Computed values

Within transition-state theory on r2SCAN+rVV10, the reaction GeH3SiH3(g) → GeH2SiH3* + H* (dissociative adsorption) at the two atoms of one dimer (bare Si and bare Si) on Si (001) 2x1 (clean surface) (2.36 nm² cell) (remark: this method missed its lab check on barriers) is found to have a log10 of the rate constant of crossing the barrier in s⁻¹ (from the adsorbed state, 800 °C) of 11.2 and a log10 of the rate constant of crossing the barrier in s⁻¹ (from the adsorbed state, 1000 °C) of 11.4.

Within transition-state theory on r2SCAN+rVV10, the reaction O-Hf(C5H5)(NMe2)2* → O-HfH(C5H5)(NMe2)* + MeN=CH2 (β-hydride elimination; following O-H* + HfCp(NMe2)3 → O-Hf(C5H5)(NMe2)2* + HNMe2; the grafted Hf is bonded to one O of the surface) on SiO2(101) surface (α-cristobalite) bearing 4.9 OH/nm² as single silanols (1.63 nm² cell) (remark: not checked against measurements; a lower path may exist; the products lie above the transition state) is found to have a log10 of the rate constant of crossing the barrier in s⁻¹ (100 °C) of -14.2, a log10 of the rate constant of crossing the barrier in s⁻¹ (200 °C) of -8.4, a log10 of the rate constant of crossing the barrier in s⁻¹ (300 °C) of -4.7 and a log10 of the rate constant of crossing the barrier in s⁻¹ (400 °C) of -2.1.

Within transition-state theory on rev-vdW-DF2//r2SCAN+rVV10, the reaction H* + H* → H2(g) (recombinative desorption) at the two atoms of one dimer (Ge-H and Ge-H) on otherwise clean Si(001)-2×1, with its top two layers of Ge (2.36 nm² cell) (remark: r2SCAN+rVV10 missed its lab check on barriers; a higher saddle may lie on the way; other bonds change too; the surface rearranged as it relaxed) is found to have a log10 of the rate constant of crossing the barrier in s⁻¹ (400 °C) of 1.3, a log10 of the rate constant of crossing the barrier in s⁻¹ (600 °C) of 4.1, a log10 of the rate constant of crossing the barrier in s⁻¹ (800 °C) of 5.9 and a log10 of the rate constant of crossing the barrier in s⁻¹ (1000 °C) of 7.2.